bare C54-TiSi2(001) versus amorphous SiO2 with 4.1 OH per nm², initial uptake of tricarbonyl(trimethylenemethane)ruthenium after the inhibitor acetylacetone (enol) (100 Pa; a layer with a one-molecule gap in each cell wherever it stays), precursor at 10 Pa by transition-state theory on r²SCAN+rVV10 (no better than guessing on published processes) (remark: this method missed its lab check on sticking probabilities; first steps on ideal surfaces, not a film's selectivity; one patch of a glass that a learned potential made; the reference surface relaxed to a lower form; the slab has a lower form; this approach missed its lab check on selectivity; uptake on TiSi2(001) is rough) => log₁₀ of the uptake selectivity ratio, TiSi2(001) over SiO2, at 150 °C 7.6